Simulation summary

Q: What does DFT (PBEsol) give for the P_C defect (site 5 of 6) in HfTa2Nb3C6 (P3m1) (1/24 substitution)?
A: The average DOS within approximately ±0.4 eV of the Fermi level is 0.302 states/eV per atom.

Q: What does revTPSS give for MoIr3O8 (R-3)?
A: The average DOS within approximately ±0.4 eV of the Fermi level is 0.369 states/eV per atom.

Task: estimate the r2SCAN+rVV10 result for La3Ni2N3P2 (I4/mmm).
Answer: average DOS within approximately ±0.4 eV of the Fermi level 0.304 states/eV per atom

Q: What does HSEsol give for the Ag_Pt defect in Rh7Pt (Fm-3m) (1/4 substitution)?
A: The average DOS within approximately ±0.4 eV of the Fermi level is 0.899 states/eV per atom.

Task: estimate the DFT (PBEsol) result for Ni substituting for Rh in FeRhCo2 (I-4m2) (1 in 8).
Answer: average DOS within approximately ±0.4 eV of the Fermi level 1.403 states/eV per atom, spin polarization around the Fermi energy -9.98 %, cell spin magnetic moment 47.68 μ_B and largest atomic spin magnetic moment 2.547 μ_B

Q: What does SOGGA give for a neutral In vacancy in MgLaZnIn2 (I-4m2) (25-atom cell)?
A: The average DOS within approximately ±0.4 eV of the Fermi level is 0.497 states/eV per atom.

Q: What does DFT (PBEsol) give for the Cu_Ag defect (site 1 of 2) in MnAu12Ag3 (P4/mmm) (1/6 substitution)?
A: The average DOS within approximately ±0.4 eV of the Fermi level is 0.344 states/eV per atom, the spin polarization around the Fermi energy is -12.32 %, the cell spin magnetic moment is 9.057 μ_B and the largest atomic spin magnetic moment is 4.174 μ_B.

Task: estimate the DFT (r2SCAN) result for Sc12CuIn3 (P4/mmm).
Answer: average DOS within approximately ±0.4 eV of the Fermi level 0.933 states/eV per atom and largest atomic spin magnetic moment 0.562 μ_B

Q: What does HISS give for the neutral Ge_Se defect (site 5 of 5) in ordered Sn0.6Ge0.4Se2 (P-3m1) (periodic cell with 45 atoms)?
A: The average DOS within approximately ±0.4 eV of the Fermi level is 0.171 states/eV per atom.

Q: What does DFT (PBEsol) give for Mg2Y2Pd8Sn3Pb (Cm)?
A: The average DOS within approximately ±0.4 eV of the Fermi level is 0.420 states/eV per atom and the mixing enthalpy with respect to R-3m MgYPd4Sn2 and R-3m MgYPd4Pb2 is -2.716 meV per atom.

Task: estimate the DFT (PBEsol) result for the Co_Ni defect (site 5 of 5) in PtNi12Sb3 (P4/mmm) (4.17% Co doping).
Answer: average DOS within approximately ±0.4 eV of the Fermi level 1.162 states/eV per atom, spin polarization around the Fermi energy -7.62 %, cell spin magnetic moment 1.859 μ_B and largest atomic spin magnetic moment 0.227 μ_B

Task: estimate the rVV10 result for WS2 (Pmn21).
Answer: average DOS within approximately ±0.4 eV of the Fermi level 0.314 states/eV per atom

Task: estimate the DFT (r2SCAN) result for the neutral V_U defect in U2PtC2 (I4/mmm) (periodic cell with 25 atoms).
Answer: average DOS within approximately ±0.4 eV of the Fermi level 1.014 states/eV per atom, spin polarization around the Fermi energy 69.31 %, cell spin magnetic moment 12.58 μ_B and largest atomic spin magnetic moment 1.362 μ_B

Q: What does DFT (r2SCAN) give for Ni substituting for Mn (4-fold site) in Y3Mn3S8 (R-3m) (1 in 6) (remark: not the ground state; doubtful: the run may have ended in a false, metastable or unconverged electronic or spin state)?
A: The average DOS within approximately ±0.4 eV of the Fermi level is 0.264 states/eV per atom, the spin polarization around the Fermi energy is 30.50 %, the cell spin magnetic moment is 24.79 μ_B and the largest atomic spin magnetic moment is 4.353 μ_B.

Task: estimate the optB88-vdW result for a neutral Ga-on-Ba antisite in BaGa (P63/mmc) (24-atom cell) (remark: doubtful).
Answer: average DOS within approximately ±0.4 eV of the Fermi level 0.788 states/eV per atom

Task: estimate the hybrid DFT (HSE06) result for Ca4Ir (Pm-3m).
Answer: average DOS within approximately ±0.4 eV of the Fermi level 0.509 states/eV per atom

Task: estimate the DFT (PBEsol) result for Fe14CoSi (Cmmm).
Answer: average DOS within approximately ±0.4 eV of the Fermi level 0.943 states/eV per atom, spin polarization around the Fermi energy 9.58 % and largest atomic spin magnetic moment 2.307 μ_B

Q: What does DFT (r2SCAN) give for a neutral P vacancy (next to 3 Al and 1 In) in In3AlN2P2 (P3m1) (32-atom cell)?
A: The average DOS within approximately ±0.4 eV of the Fermi level is 0.125 states/eV per atom.

Q: What does MS-B86bl give for Sn substituting for Al (site 2 of 3) in La2PtCu3Al4 (C222) (1 in 12)?
A: The average DOS within approximately ±0.4 eV of the Fermi level is 0.601 states/eV per atom.

Task: estimate the r2SCAN+rVV10 result for the Cu_Al defect (next to 1 C and 3 N) in Al8C3N4 (R-3m) (1/24 substitution).
Answer: average DOS within approximately ±0.4 eV of the Fermi level 0.163 states/eV per atom, spin polarization around the Fermi energy -23.61 %, cell spin magnetic moment 1.505 μ_B and largest atomic spin magnetic moment 0.470 μ_B

Task: estimate the DFT (PBEsol) result for Sc substituting for Ta in HfTaVSi6 (P2) (1 in 4).
Answer: average DOS within approximately ±0.4 eV of the Fermi level 0.316 states/eV per atom

Task: estimate the hybrid DFT (HSE06) result for the Pt_Al defect in Ta3AlC2 (P6_3/mmc) (1/8 substitution).
Answer: average DOS within approximately ±0.4 eV of the Fermi level 0.283 states/eV per atom

Q: What does r2SCAN+rVV10 give for the neutral O_i defect in Ba2SrReO6 (C2/m) (periodic cell with 30 atoms)?
A: The average DOS within approximately ±0.4 eV of the Fermi level is 0.314 states/eV per atom.

Task: estimate the OFR2 result for the Bi_Hf defect (15-fold site) in Hf3AlN (Cmcm) (1/18 substitution).
Answer: average DOS within approximately ±0.4 eV of the Fermi level 0.503 states/eV per atom

Task: estimate the DFT (LDA) result for the W_Pd defect in PdAl2 (Fm-3m) (1/16 substitution) (remark: doubtful).
Answer: average DOS within approximately ±0.4 eV of the Fermi level 0.380 states/eV per atom

Task: estimate the DFT (PBEsol) result for TiMnFe4 (F-43m).
Answer: average DOS within approximately ±0.4 eV of the Fermi level 0.972 states/eV per atom, spin polarization around the Fermi energy 12.63 % and largest atomic spin magnetic moment 3.238 μ_B

Q: What does r2SCAN+SOC give for the neutral V_Pt defect (site 3 of 5) in NbMoPt14 (P4/mmm) (periodic cell with 32 atoms)?
A: The average DOS within approximately ±0.4 eV of the Fermi level is 0.943 states/eV per atom.

Q: What does hybrid DFT (HSE06) give for Pd5AuInSb (Amm2)?
A: The average DOS within approximately ±0.4 eV of the Fermi level is 0.330 states/eV per atom and the mixing enthalpy with respect to P-6m2 Pd6InSb and P-6m2 Au6InSb is -19.75 meV per atom.

Q: What does DFT (LDA) give for a neutral Ru vacancy in ScNbRuRh (F-43m) (32-atom cell)?
A: The average DOS within approximately ±0.4 eV of the Fermi level is 0.814 states/eV per atom.

Q: What does DFT (PBEsol) give for Y2RuIn3 (P6_3/mmc)?
A: The average DOS within approximately ±0.4 eV of the Fermi level is 0.581 states/eV per atom.

Q: What does BEEF-vdW give for the Ge_Ga defect in Ba2Pt3Ga (Pmm2) (1/4 substitution)?
A: The average DOS within approximately ±0.4 eV of the Fermi level is 0.501 states/eV per atom.

Task: estimate the hybrid DFT (HSE06) result for the Pt_Ge defect (site 2 of 2) in Pd2Ge (P31m) (1/9 substitution).
Answer: average DOS within approximately ±0.4 eV of the Fermi level 0.281 states/eV per atom